Calculations on In4AlAs2P3 (space group Imm2, No. 44) with HSE yield a theoretical smallest direct gap of 1.270 eV and a hole mass (harmonic mean over directions) of 0.187 m_e.
Calculations on TiIr2Cu (space group P4/mmm, No. 123) with GGA-PBEsol yield an elastic constant C13 of 217.2 GPa, an elastic constant C33 of 343.7 GPa, an elastic constant C44 of 145.3 GPa, a Drude plasma energy (mean over directions) of 4.508 eV, a Drude plasma energy (in the basal plane) of 4.949 eV and a Drude plasma energy (along c) of 3.464 eV.
With MACE-MPA-0 (machine-learned potential), we obtain for MgPb3S2Se2 (space group R3m, No. 160) a formation energy of -0.71 eV per atom.
Calculations on LiCdIrH6 (space group F-43m) with BLYP+D3(BJ)+SOC yield an elastic constant C44 of 24.45 GPa, a Poisson's ratio (Hill average) of 0.339, a longitudinal speed of sound in a polycrystal of 3.796 km/s, a transverse speed of sound in a polycrystal of 1.872 km/s and an elastic Debye temperature of 308.4 K.
With HSE12s, we obtain for Cs2Ga2BrCl5 (space group P1, No. 1) (+1% (001) biaxial strain) a theoretical smallest direct gap of 4.857 eV.
Calculations on PtNi5 (space group Cmmm, No. 65) with EAM (force field) yield a lowest optical phonon at the zone centre (negative if imaginary) of 133.4 cm⁻¹.
Calculations on MgCd3Te4 (space group Pmm2, No. 25) with HISS yield a lowest optical phonon at the zone centre (negative if imaginary) of 36.68 cm⁻¹.
With WC, we obtain for TaAlF6 (space group Fm-3m) a formation energy of -2.73 eV per atom.
Calculations on YRh2NiB (space group P4/mmm) with r²SCAN yield a lowest optical phonon at the zone centre (negative if imaginary) of 92.75 cm⁻¹.
With r²SCAN, we obtain for Sr2La2Ag2SeS5 (space group Cm, No. 8) a volume of 25.7 Å³ per atom.
With SevenNet-l3i5 (machine-learned potential), we obtain for RuIrNiAl3 (space group P4mm, No. 99) a formation energy of -0.79 eV per atom.
With PBEsol+DMFT, we obtain for Sc2HfPd (space group P4/mmm, No. 123) a theoretical band gap of 0.00 eV.
Calculations on Mn2CdGe (space group I4mm, No. 107) with r²SCAN (remark: doubtful: the cells may be in different spin or electronic states, so their differences needn't come from the stated change) yield a density of 8.277 g/cm³, a mean distance to the nearest neighbour of 2.475 Å, a lattice constant a of 2.793 Å, a lattice constant c of 15.16 Å and a mean distance from the Cd site to its 10 nearest neighbours of 2.840 Å.
With OFR2, we obtain for Ga3AlSb3N (space group Pmm2) a volume of 22.7 Å³ per atom.
Calculations on 4H-Cu with GGA-PBEsol (remark: without LO-TO splitting) yield a highest zone-center phonon of 261 cm⁻¹.
Calculations on HfTi2V6Mn3 (space group Immm, No. 71) (-1.2% (001) biaxial strain) with PET-OMat-S (machine-learned potential) yield an energy relative to the unstrained cell of 3.775 meV/atom and a mean in-plane stress, positive in tension of -3.716 GPa.
With PET-OMat-S (machine-learned potential), we obtain for Na2ScInCl6 (space group R3) a shear modulus (Hill average) of 6.92 GPa, a Young's modulus (Hill average) of 18.43 GPa, an elastic constant C11 of 28.41 GPa, an elastic constant C12 of 14.53 GPa, an elastic constant C13 of 13.08 GPa and an elastic constant C33 of 25.86 GPa.
With HSE, we obtain for KSeO2F (space group P21/m) (-0.8% uniaxial strain along [100]) a volume of 19.3 Å³ per atom.
Calculations on Mg2Zn2STe3 (space group Pmm2, No. 25) (under uniaxial strain of +1% in the [100] direction) with PBEsol+U yield an energy relative to the unstrained cell of 0.390 meV/atom and a uniaxial stress, positive in tension of 0.505 GPa.
Calculations on GaAl2InAs2PSb (space group Pm, No. 6) with r2SCAN+rVV10 yield an electron effective mass of 0.08 electron masses.
Calculations on Cs2YbCl4 (space group I4/mmm, No. 139) (P = 4.5 GPa) with HSE (remark: doubtful) yield a theoretical smallest direct gap of 3.073 eV.
Calculations on VRh7 (space group Fm-3m, No. 225) with r2SCAN+rVV10 yield a volume of 13.5 Å³ per atom.
Calculations on Zn3NF3 (space group Pm-3m, No. 221) with r²SCAN yield a hole mass (harmonic mean over directions) of 0.742 m_e.
Calculations on NiSi2 (space group Fm-3m) with WC yield a density of states within about 0.2 eV of the Fermi level of 0.297 states/eV per atom and a mean Fermi velocity of 6.582 10⁵ m/s.